Q: What does RPBE give for a nanosheet of TiSSe (εyy = +3%, other strain components zero, y in-plane and ⊥ shortest lattice vector)?
A: The density of states within about 0.2 eV of the Fermi level is 0.147 states/eV per atom, the energy relative to the unstrained cell is 5.052 meV/atom and the uniaxial stress, positive in tension is 1.826 N/m.